Simulation summary

Crystal & Symmetry & Case & Theory & Remark & Defect formation energy [eV] \\
\hline
Pd3Au8 & C2/m & neutral Au interstitial, 33-atom cell, Au-rich & r²SCAN+D3(BJ)-ATM & doubtful: it includes the strain energy of another functional's geometry & 3.59 \\
LiBaInCl6 & P312 & neutral H interstitial, 27-atom cell, from the pure elements & HSE06 & - & 1.78 \\
rhombohedral Al₈PAs₇ & R3 & neutral aluminum vacancy (site 2 of 4), 64-atom cell, chemical potentials of the pure elements & r²SCAN & - & 3.36 \\
HfZr3N & Pm-3m & neutral Hf vacancy, 40-atom cell, from the pure elements & PET-OMAD-S (machine-learned potential) & - & 1.80 \\
monoclinic AlSCl & P2₁/m & neutral sulfur-on-chlorine antisite, 48-atom cell, chemical potentials of the pure elements & HSE06+D3(BJ) & doubtful: it includes the strain energy of another functional's geometry & 2.72 \\
Ti4TaN4 & I4/m & neutral Ta vacancy, 36-atom cell, from the pure elements & r²SCAN & - & 1.87 \\
orthorhombic In₃GaP₃As & Amm2 & neutral phosphorus vacancy (next to 4 In), 32-atom cell, chemical potentials of the pure elements & PET-OMat-S (machine-learned potential) & - & 1.89 \\
hexagonal SrPdTe & P6̄m2 & neutral palladium-on-tellurium antisite (site 1 of 2), 36-atom cell, chemical potentials of the pure elements & PBEsol & - & 2.53 \\
rhombohedral Ca₂Rh₃Zn & R3̄m & neutral rhodium-on-zinc antisite, 24-atom cell, chemical potentials of the pure elements & PET-OMAD-S (machine-learned potential) & - & 0.16 \\
monoclinic Pb₂CdSn₂S₅ & C2/m & neutral tin-on-lead antisite, 30-atom cell, chemical potentials of the pure elements & PET-OMAD-S (machine-learned potential) & - & 0.16 \\
monoclinic Mn₂Fe₄PdNi₅ & P2/m & neutral manganese-on-nickel antisite (next to 4 Fe, 4 Mn, 2 Ni and 2 Pd), 24-atom cell, chemical potentials of the pure elements & PET-OMat-S (machine-learned potential) & - & 0.60 \\
famatinite-type InGa₃P₄ & - & neutral phosphorus-on-gallium antisite (site 1 of 2), 32-atom cell, chemical potentials of the pure elements & PBEsol & - & 2.51 \\
K3LiIrO4 & C2/c & neutral K vacancy (4-fold site), 36-atom cell, from the pure elements & HSE06 & doubtful: it includes the strain energy of another functional's geometry & 2.91 \\
monoclinic Pd₇Cu₃ & C2/m & neutral hydrogen interstitial defect, 30-atom supercell, Pd-rich conditions & r²SCAN & - & -0.01 \\
tetragonal ZrWN & P4/nmm & neutral nitrogen self-interstitial, 24-atom cell, chemical potentials of the pure elements & r²SCAN & - & -3.19 \\
monoclinic InAlAsSb & Cm & neutral arsenic vacancy (site 3 of 4), 32-atom cell, chemical potentials of the pure elements & r²SCAN & - & 3.32 \\
hexagonal La₂RhSi₃ & P6/mmm & neutral rhodium vacancy, 24-atom cell, chemical potentials of the pure elements & r²SCAN+SOC & - & 2.24 \\
orthorhombic HgZn₃STe₃ & Amm2 & neutral zinc-on-mercury antisite, 32-atom cell, chemical potentials of the pure elements & r²SCAN & - & -0.89 \\
tetragonal MgCd₅Te₆ & P4̄m2 & neutral magnesium-on-cadmium antisite (site 1 of 3), 24-atom cell, chemical potentials of the pure elements & r²SCAN & - & -0.98 \\
YSO & Cmce & neutral O interstitial, 36-atom cell, from the pure elements & SevenNet-l3i5 (machine-learned potential) & - & -0.67 \\
Ta3W2Mo & Cmmm & neutral W vacancy (site 3 of 3), 36-atom cell, from the pure elements & r²SCAN+SOC & doubtful: it includes the strain energy of another functional's geometry & 3.32 \\
tetragonal MgRh₄In₃ & I4/mmm & neutral magnesium-on-indium antisite (site 1 of 2), 32-atom cell, chemical potentials of the pure elements & r²SCAN+SOC & doubtful: it includes the strain energy of another functional's geometry & 0.11 \\
monoclinic HfTiMo₂N₂ & Pm & neutral boron interstitial defect, 24-atom cell, chemical potentials of the pure elements & AM05 & doubtful: it includes the strain energy of another functional's geometry & 0.32 \\
triclinic MgPb₃S₃Se & P1 & neutral magnesium vacancy, 32-atom cell, chemical potentials of the pure elements & r²SCAN+rVV10 & - & 4.19 \\